crystal; case; functional; average distance between the defect P and its 3 neighbouring Ge atoms in a supercell of 64 lattice sites sampled at a single k-point [angstrom]
diamond-cubic Ge; P_Ge–Sb_Ge center, experimental lattice constants, q = 0, C_3v point group; PBEsol; 2.356